First-principles data

When O-deficient, Sr-doped monoclinic ZrO$_2$ (P21/c), 9.38% of cation sites holding Sr and 4.69% of O sites empty for charge neutrality (zero pressure, one Zr$_{29}$Sr$_3$O$_{61}$ SQS) is calculated with r²SCAN+rVV10, the average transverse effective charge Z*$_T$ of Sr is 2.59 e, the average transverse effective charge Z*$_T$ of Zr is 5.22 e and the average transverse effective charge Z*$_T$ of O is -2.61 e.

When O-deficient, Sr-doped monoclinic Hf$_{0.5}$Zr$_{0.5}$O$_2$ (P21/c), 6.25% of cation sites holding Sr and 3.12% of O sites empty for charge neutrality (on a (001) polar-phase template at -2% epitaxial strain, in its own energetically favored orientation, one Hf$_{15}$Zr$_{15}$Sr$_2$O$_{62}$ quasirandom configuration) is calculated with r²SCAN+rVV10, the average transverse effective charge Z*$_T$ of Sr is 2.69 e, the average transverse effective charge Z*$_T$ of Hf is 5.14 e, the average transverse effective charge Z*$_T$ of Zr is 5.20 e and the average transverse effective charge Z*$_T$ of O is -2.59 e.

We ran r²SCAN+rVV10 on O-deficient, Sr-doped monoclinic ZrO$_2$ (P21/c), 6.25% of cation sites holding Sr and 3.12% of O sites empty for charge neutrality (on a (001) polar-phase template at 0% epitaxial strain, in its own energetically favored orientation, one Zr$_{30}$Sr$_2$O$_{62}$ quasirandom configuration) and found that its average transverse effective charge Z*$_T$ of Sr is 2.65 e, its average transverse effective charge Z*$_T$ of Zr is 5.24 e and its average transverse effective charge Z*$_T$ of O is -2.62 e.

When HfO$_2$:Sr (tetragonal P42/nmc, 6.25 cat.% Sr, compensating V_O at 3.12% of O sites, dopants sequentially filling adjacent cation planes ⊥ polar-phase c axis) (Hf$_{30}$Sr$_2$O$_{62}$ supercell, zero stress) is calculated with r²SCAN+rVV10 (remark: the tetragonal cell is distorted, and is tetragonal only on average), the average transverse effective charge Z*$_T$ of Sr is 2.60 e, the average transverse effective charge Z*$_T$ of Hf is 5.20 e and the average transverse effective charge Z*$_T$ of O is -2.60 e.

When ZrO$_2$:Sr (Pca2₁, 3.12% cation-site substitution, 1.56% of O sites vacant for charge balance) ((001) film, ε$_{xx}$ = ε$_{yy}$ = -1%, single SQS cell (Zr$_{31}$SrO$_{63}$)) is calculated with r²SCAN+rVV10, the average transverse effective charge Z*$_T$ of Sr is 2.66 e, the average transverse effective charge Z*$_T$ of Zr is 5.35 e and the average transverse effective charge Z*$_T$ of O is -2.67 e.

When Sr-doped, O-deficient tetragonal HfO$_2$ (P42/nmc) with Sr on 3.12% of cation sites and compensating vacancies on 1.56% of O sites (on a (111) polar-phase template at +1% epitaxial strain, in its own energetically favored orientation, one Hf$_{31}$SrO$_{63}$ quasirandom configuration) is calculated with r²SCAN+rVV10 (remark: the tetragonal cell is distorted, and is tetragonal only on average), the average transverse effective charge Z*$_T$ of Sr is 2.61 e, the average transverse effective charge Z*$_T$ of Hf is 5.18 e and the average transverse effective charge Z*$_T$ of O is -2.59 e.

We ran r²SCAN+rVV10 on polar orthorhombic (Pca21) Hf0.5Zr0.5O2 with Sr on 3.12% of the cation sites and compensating vacancies on 1.56% of the O sites ((111) film at +2% biaxial strain, one quasi-random Zr16Hf15SrO63 cell) and found that its average transverse effective charge Z*$_T$ of Sr is 2.62 e, its average transverse effective charge Z*$_T$ of Hf is 5.23 e, its average transverse effective charge Z*$_T$ of Zr is 5.29 e and its average transverse effective charge Z*$_T$ of O is -2.63 e.

We ran r²SCAN+rVV10 on HfO$_2$:Sr (Pca2₁, 9.38% cation-site substitution, 4.69% of O sites vacant for charge balance) (zero pressure, one Hf$_{29}$Sr$_3$O$_{61}$ SQS) (remark: the polar phase is strongly distorted) and found that its average transverse effective charge Z*$_T$ of Sr is 2.59 e, its average transverse effective charge Z*$_T$ of Hf is 5.14 e and its average transverse effective charge Z*$_T$ of O is -2.57 e.